Computed values

* Nb1 O6 Pb2 Sc1 (Amm2, orthorhombic): r2SCAN (remark: without LO-TO splitting) highest zone-center phonon frequency 742 cm-1
* Ir1 Ni1 Si4 (R3̄m, rhombohedral): PET-OMat-S (machine-learned potential) (remark: without LO-TO splitting) highest zone-center phonon frequency 389 cm-1
* MgCd2HgS4 (Pm): r²SCAN+D4 static dielectric constant 9.9
* S3 Se1 V1 W1 (P3m1, trigonal): v2-sregTM net magnetic moment 0.15 μB/atom
* Ag2 B1 Ga1 O4 (I4̄, tetragonal): HSE06 theoretical band gap 2.07 eV
* Nb1 W2 (C2/m, monoclinic): vdW-DF3-opt1 density of states within about 0.2 eV of the Fermi level 0.463 states/eV per atom
* antifluorite Mg₂Si, -1% uniaxial strain along [111]: vdW-DF-C09 energy relative to the unstrained cell 0.754 meV/atom, uniaxial stress, positive in tension -1.115 GPa
* La6Sb3Se2S (C2/m), +1.5% uniaxial strain along [010]: CHGNet 0.3.0 (machine-learned potential) energy relative to the unstrained cell 1.610 meV/atom, uniaxial stress, positive in tension 1.032 GPa